DFT results

compound	symmetry	case	theory	remark	result
osmium (Os)	No. 194	$\mathrm{La_{Os}}$	r2SCAN	not checked against measurements; may not be converged with the cell's size	heat of solution of La from bulk lanthanum 4.86 eV
Si2N2O	Cmc21	B on Si's site next to O on N's site, charge -1, spin 1/2, about C1 symmetry	DD-PBE0 on HSE06 geometries	this charge is never the stable one	N↑ − N↓ summed over all B atoms 0.51 electrons; N↑ − N↓ summed over all N atoms 0.17 electrons; N↑ − N↓ summed over all O atoms 0.13 electrons; N↑ − N↓ summed over all Si atoms 0.19 electrons